DFT results

compound & symmetry & theory & remark & energy of mixing ΔE$_{mix}$ (reference states: BaCuTe$_{2}$ and PbCuTe$_{2}$, both in space group P4/nmm) [meV/atom] \\
\hline
BaPbCu$_{2}$Te$_{4}$ & Imma, no. 74 & MACE-MPA-0 (machine-learned potential) & doubtful: the cell and its end members may not have kept one structure & -7.118 \\